DFT results

Task: estimate the HSE06+D3(BJ) result for Zr3SSe5 (P3m1, #156) ((0001) plane strained biaxially by -1%) (remark: without LO-TO splitting).
Answer: top zone-centre optical mode 340 cm⁻¹

Task: estimate the PBEsol result for SrCaNCl (R-3m).
Answer: V/N 20.3 Å³ per atom